scalar-relativistic r2SCAN run on an isolated pair of neutral La and Pt atoms, lowest electronic state found, spin-unrestricted finished: ⟨S**2⟩ at r = 1.5 Å = 0.76, ⟨S**2⟩ at r = 1.6 Å = 0.75, ⟨S**2⟩ at r = 1.8 Å = 0.75, ⟨S**2⟩ at r = 2 Å = 0.75, ⟨S**2⟩ at r = 2.2 Å = 0.75
LAK ΔSCF on r2SCAN geometries run on In-Ga-Zn oxide (amorphous, 3:2:1 metal atomic ratio), O atom (of those within 4 Å) whose 1s level changes most at interstitial H (charge -1) (remark: not checked against measurements; a learned potential made the glass; without the cell's charged background, about 0.2 eV higher per unit of positive charge; some sites aren't minima in HSE06; some sites include a lasting rearrangement of the glass; most sites probably have a lower form) finished: avg. ΔBE(O 1s) (7 sites, vs. mean O BE of the defect-free film) = -0.14 eV, O 1s BE shift vs. the defect-free film's O mean (lowest of 7 sites) = -0.85 eV, highest O 1s core-level shift among 7 sites, relative to the mean O 1s binding energy of the defect-free film = 0.77 eV